Simulation summary

r²SCAN+rVV10 run on Mg/Zr co-substituted wurtzite AlN with cation-site fractions of 12.5% Mg and 12.5% Zr, zero pressure, single Al36Mg6Zr6N48 SQS realization, lowest switching path found with all atoms free to move independently, 48 f.u. finished: saddle-point volume per cation site = 22.76 Å^3, c/a ratio at the transition state = 1.573, theoretical band gap (at the transition state) = 2.54 eV
r²SCAN+rVV10 run on Hf0.5Zr0.5O2 in the tetragonal P42/nmc phase, Hf16Zr16O64 SQS supercell, one configuration, matched to the polar phase's (101) plane at -1% biaxial strain, own lowest-energy orientation finished: V per cation = 32.94 Å^3, (σxx + σyy)/2 with z along the plane normal, tensile positive = -3.9 GPa
r²SCAN+rVV10 run on Zn/Nb co-substituted wurtzite GaN with cation-site fractions of 8.33% Zn and 4.17% Nb, zero pressure, single Ga42Zn4Nb2N48 SQS realization, lowest switching path found with all atoms free to move independently, 48 f.u. finished: saddle-point volume per cation site = 23.50 Å^3, c/a ratio at the transition state = 1.640, theoretical band gap (at the transition state) = 2.09 eV
r²SCAN+rVV10 run on Al-substituted polar orthorhombic Hf0.5Zr0.5O2 with Al on 6.25% of cation sites and 1.56% of the O sites vacant to compensate it, (111) film, biaxial strain ε = 0%, one quasi-random cation arrangement in a Hf15Zr15Al2O63 cell finished: V per cation = 33.21 Å^3, d_polar, anion average, referenced to fluorite sites = 0.235 Å, (σxx + σyy)/2 with z along the plane normal, tensile positive = -0.1 GPa
r²SCAN+rVV10 run on Hf0.5Zr0.5O2 (polar orthorhombic, Pca2_1) co-doped with Al on 12.5% and Ti on 6.25% of cation sites, with charge-compensating vacancies on 3.12% of the O sublattice, at zero stress, one Hf13Zr13Al4Ti2O62 SQS realization, spatially uniform switching, roles of polar and spacer layers exchanged (remark: a more distorted form of the stress-free polar phase is lower) finished: saddle-point volume per cation site = 32.78 Å^3, theoretical band gap (at the transition state) = 3.48 eV
r²SCAN+rVV10 run on Ca-substituted polar orthorhombic Hf0.5Zr0.5O2 with Ca on 3.12% of cation sites and 1.56% of the O sites vacant to compensate it, (001) film, in-plane biaxial strain 0%, a single quasi-random Zr16Hf15CaO63 configuration, best (lowest) unconstrained path found for reversing P in 32 f.u. finished: saddle-point volume per cation site = 33.79 Å^3, theoretical band gap (at the transition state) = 4.05 eV
r²SCAN+rVV10 run on polar orthorhombic (Pca21) Hf0.5Zr0.5O2 with Ce on 6.25% of the cation sites, (001) film at +1% biaxial strain, one quasi-random Hf15Zr15Ce2O64 cell, uniform polarization reversal through the tetragonal structure (remark: the tetragonal structure is no minimum here, so the path may pass by others) finished: saddle-point volume per cation site = 34.52 Å^3, theoretical band gap (at the transition state) = 2.65 eV
r²SCAN+rVV10 run on polar o-ZrO2 co-doped on the cation sublattice with Ga (6.25%) and Ta (6.25%), zero stress, single Zr28Ga2Ta2O64 SQS, homogeneous polarization switching via Pbcm, O ions crossing the cation planes finished: saddle-point volume per cation site = 32.65 Å^3, theoretical band gap (at the transition state) = 4.18 eV
r²SCAN+rVV10 run on Ca/Ta co-substituted wurtzite AlN with cation-site fractions of 25% Ca and 12.5% Ta, zero pressure, single Al30Ca12Ta6N48 SQS realization, lowest switching path found with all atoms free to move independently, 48 f.u. finished: saddle-point volume per cation site = 25.03 Å^3, c/a ratio at the transition state = 1.578, theoretical band gap (at the transition state) = 1.53 eV
r²SCAN+rVV10 run on lanthanum-doped wurtzite GaN (8.33% of cation sites), (0001) epitaxial film, biaxial strain of +1%, alloy modelled by one Ga44La4N48 SQS, spatially uniform P reversal passing through hexagonal BN-like layers finished: saddle-point volume per cation site = 24.03 Å^3, c/a ratio at the transition state = 1.572, theoretical band gap (at the transition state) = 2.01 eV
r²SCAN+rVV10 run on Y-substituted polar orthorhombic ZrO2 with Y on 12.5% of cation sites and 3.12% of the O sites vacant to compensate it, (111) film, biaxial strain ε = +2%, one quasi-random cation arrangement in a Zr28Y4O62 cell (remark: the polar phase is strongly distorted; a more distorted form of the stress-free polar phase is lower) finished: V per cation = 35.42 Å^3, d_polar, anion average, referenced to fluorite sites = 0.208 Å, (σxx + σyy)/2 with z along the plane normal, tensile positive = 5.5 GPa
r²SCAN+rVV10 run on polar o-HfO2 co-doped on the cation sublattice with Lu (12.5%) and Nb (12.5%), fully relaxed, one Hf24Lu4Nb4O64 SQS, uniform switching through the tetragonal P4_2/nmc structure finished: saddle-point volume per cation site = 33.46 Å^3, theoretical band gap (at the transition state) = 3.49 eV
r²SCAN+rVV10 run on non-polar Pbcn phase of HfO2, in-plane lattice fixed to the polar phase's (111) plane at +3% biaxial strain, most stable orientation of this phase finished: V per cation = 36.21 Å^3, (σxx + σyy)/2 with z along the plane normal, tensile positive = 1.9 GPa
r²SCAN+rVV10 run on Sc-substituted polar orthorhombic Hf0.5Zr0.5O2 with Sc on 6.25% of cation sites and 1.56% of the O sites vacant to compensate it, (111) film, +3% biaxial strain, Hf15Zr15Sc2O63 SQS cell, homogeneous polarization switching via the tetragonal phase finished: saddle-point volume per cation site = 34.32 Å^3, theoretical band gap (at the transition state) = 4.15 eV
r²SCAN+rVV10 run on beryllium-doped wurtzite ZnO (25% of cation sites), cell and ions relaxed to zero stress, single Zn36Be12O48 SQS cell finished: V per cation = 20.55 Å^3, c/a ratio = 1.611, mean dimensionless internal parameter, u = 0.3802
r²SCAN+rVV10 run on HfO2:Sn (Pca2₁, Sn on 18.8% of cation sites), cell and ions relaxed to zero stress, single Hf26Sn6O64 SQS cell finished: V per cation = 33.24 Å^3, d_polar, anion average, referenced to fluorite sites = 0.262 Å
r²SCAN+rVV10 run on polar orthorhombic (Pca21) Hf0.5Zr0.5O2 with Nb on 6.25% of the cation sites and N on 3.12% of the anion sites, stress-free, one quasi-random Hf15Zr15Nb2O62N2 cell, lowest unconstrained path found for polarization reversal in 32 formula units finished: saddle-point volume per cation site = 33.54 Å^3, theoretical band gap (at the transition state) = 3.69 eV
r²SCAN+rVV10 run on ZrO2 in the tetragonal P42/nmc phase, in-plane lattice fixed to the polar phase's (101) plane at -3% biaxial strain, most stable orientation of this phase finished: V per cation = 32.77 Å^3, (σxx + σyy)/2 with z along the plane normal, tensile positive = -10.8 GPa
r²SCAN+rVV10 run on Hf0.5Zr0.5O2:Ce (Pca2₁, Ce on 12.5% of cation sites), (111) film, biaxial strain ε = 0%, one quasi-random cation arrangement in a Hf14Zr14Ce4O64 cell finished: V per cation = 34.54 Å^3, d_polar, anion average, referenced to fluorite sites = 0.265 Å, (σxx + σyy)/2 with z along the plane normal, tensile positive = 0.4 GPa
r²SCAN+rVV10 run on polar o-ZrO2 co-doped on the cation sublattice with Gd (12.5%) and Ta (12.5%), at zero stress, one Zr24Gd4Ta4O64 SQS realization, spatially uniform switching, roles of polar and spacer layers exchanged (remark: 4f levels left out) finished: saddle-point volume per cation site = 34.59 Å^3, theoretical band gap (at the transition state) = 4.24 eV
r²SCAN+rVV10 run on barium-doped tetragonal Hf0.5Zr0.5O2 (space group P42/nmc) with Ba on 3.12% of its cation sites and compensating vacancies on 1.56% of its O sites, Zr16Hf15BaO63 SQS supercell, one configuration, matched to the polar phase's (001) plane at 0% biaxial strain, own lowest-energy orientation (remark: the tetragonal cell is distorted, and is tetragonal only on average) finished: V per cation = 34.04 Å^3, (σxx + σyy)/2 with z along the plane normal, tensile positive = 1.1 GPa
r²SCAN+rVV10 run on zinc blende Ga0.75Sc0.25N with Gd on 2.08% of the cation sites, stress-free, one quasi-random Ga35Sc12GdN48 cell finished: V per cation = 24.34 Å^3
r²SCAN+rVV10 run on beryllium-doped wurtzite ZnO (33.3% of cation sites), zero pressure, single Zn32Be16O48 SQS realization, lowest switching path found with all atoms free to move independently, 48 f.u. finished: saddle-point volume per cation site = 20.20 Å^3, c/a ratio at the transition state = 1.638, theoretical band gap (at the transition state) = 2.27 eV
r²SCAN+rVV10 run on barium-doped tetragonal Hf0.5Zr0.5O2 (space group P42/nmc) with Ba on 9.38% of its cation sites and compensating vacancies on 4.69% of its O sites, cell and ions relaxed to zero stress, single Zr15Hf14Ba3O61 SQS cell (remark: the tetragonal cell is distorted, and is tetragonal only on average) finished: V per cation = 34.39 Å^3